PBEsol gives B2 NiAl [Pm-3m] (remark: without LO-TO splitting) a highest zone-center phonon frequency of 304 cm-1.
PBEsol gives a 2D sheet of Mo1 Se3 Sn1 Te1 a density of states within about 0.2 eV of the Fermi level of 0.402 states/eV per atom.
optB88-vdW predicts that hexagonal Mo3 S8 W1 [P-6m2] has a mean electron effective mass of 0.69 m_e.
AM05 predicts that rhombohedral C1 Cr2 N1 [R-3m] (ferromagnetic configuration) has a density of states within about 0.2 eV of the Fermi level of 0.706 states/eV per atom, a mean Fermi velocity of 2.627 10⁵ m/s, a spin polarisation near the Fermi level of 35.08 % and a largest spin moment on one atom of 1.567 μB.